Calculated properties

According to HISS+SOC, ordered In$_{0.5}$Ga$_{2.5}$BP$_4$ (space group #160) has a calculated direct gap E$_g$,dir of 1.153 eV and a hole eff. mass (directional harmonic avg.) of 0.363 mₑ.

At the DD-PBE0 level, AlSiS (space group #166) ((0001) biaxial strain, ε$_∥$ = +1.5%, ε$_⊥$ = 0) shows a calculated direct gap E$_g$,dir of 2.202 eV.

At the vdW-DF-cx level, ordered MgSe$_{0.5}$Te$_{0.5}$ (space group #122) shows a calculated direct gap E$_g$,dir of 2.343 eV.

At the HSE06 level, GaAl3As3Sb (space group Cm) shows a calculated direct gap E$_g$,dir of 1.706 eV.

According to r2SCANh, BaSrSe2O6 (space group R-3) (+0.5% uniaxial strain along [1-100]) has a calculated direct gap E$_g$,dir of 5.781 eV.

According to PBEsol, ZrGeO$_4$ (space group #141) (-0.5% equibiaxial strain in (001)) has a calculated direct gap E$_g$,dir of 4.284 eV.

At the HSE12s+SOC level, Ba$_4$SbTe$_2$Cl (space group #139) shows a calculated direct gap E$_g$,dir of 1.003 eV.

At the HSE06 level, YWN3 (space group R3c) (at 5 GPa) shows a calculated direct gap E$_g$,dir of 2.553 eV.